Within r²SCAN, Y₆ZnCdN₂ (P4/mmm, #123) ((1+1) SL) is found to have an E_form of -0.8 eV/atom. Within PET-MAD-S 1.6 (machine-learned potential), Mg3ZnSeSTe2 (Pmm2) (1 + 1 superlattice) is found to have an E_form of -1.2 eV/atom. Within AM05, Rb2Cu2SSe (Amm2) (remark: doubtful: it includes the strain energy of another functional's geometry) is found to have an E_form of -0.7 eV/atom. Within GFN1-xTB (tight binding), Ga₄P₂AsSb (I-4, #82) is found to have a V/N of 24 A^3/atom. CaPbCu₄O₆ (Pmm2, #25) ((1+1) SL) was studied in SevenNet-l3i5 (machine-learned potential), where its elastic Debye temperature θD equals 266.2 K. Sn₂Ge₂SeSTe₂ (Pm, #6) ((1+1) SL) was studied in HSE, where its average nearest-neighbor distance around Se (CN = 6) equals 2.954 angstrom and its average nearest-neighbor distance around S (CN = 6) equals 2.929 angstrom. BaCdBiH (P4/nmm) was studied in M08-SO, where its strong-absorption onset (α = 10 μm⁻¹) equals 3.612 eV, its 589 nm reflectivity equals 25.77 %, its real refractive index (589 nm) equals 3.062, its extinction coefficient κ (λ = 589 nm) equals 0.000, its real refractive index (193 nm) equals 1.905 and its extinction coefficient κ (λ = 193 nm) equals 2.785. In the lab, In2Se (phase not stated) shows a density of 6.17 g/cm³. In2Se (R-3m) was studied in r²SCAN, where its density equals 6.201 g/cc, its average nearest-neighbour interatomic distance equals 2.930 angstrom, its lattice parameter a equals 4.097 angstrom, its unit cell dimension c equals 34.11 angstrom and its average nearest-neighbor distance around Se (CN = 6) equals 2.952 angstrom. Ru₂CoNi₂Al₃ (R3m, #160) was studied in GGA-PBEsol, where its theoretical Eg equals 0.0 eV. ordered MnAl₀.₅In₀.₅ (P4/mmm, #123) was studied in HSE, where its magnetization M equals 1.8 μB per atom. WFe₃ (Cmcm, #63) was studied in TM, where its D(E) averaged from about 0.4 eV below to about 0.4 eV above EF equals 0.767 states/eV per atom, its electron spin polarization in an energy window around EF equals 15.95 % and its largest local magnetic moment (spin contribution) equals 2.571 Bohr magnetons. Within HSE, AgAuIn₄ (P-3m1, #164) ((4+4) SL) is found to have a theoretical Eg of 0.0 eV. ScAlTe₂ (P-6m2, #187) ((2+2) SL) was studied in r²SCAN, where its V/N equals 27 A^3/atom. Within SevenNet-l3i5 (machine-learned potential), Mo2Ni3Pt3 (R-3m) (2 + 2 superlattice) is found to have an E_form of 0.0 eV/atom. Within BEEF-vdW, Sn₃Pb₃SeSTe₄ (Pm, #6) ((1+1) SL) is found to have a V/N of 34 A^3/atom. Within PET-MAD-S 1.6 (machine-learned potential), AgGa3P2Se2 (P-4m2) is found to have an elastic constant C44 of 27.82 GPa, a maximum zone-centre vibrational frequency of the computational cell of 366.5 cm⁻¹, an isotropic Poisson ratio (VRH) of 0.309, an aggregate compressional wave velocity VP of 4.525 km/s, a transverse acoustic velocity vT in polycrystalline form of 2.377 km/s and an elastic Debye temperature θD of 280.6 K.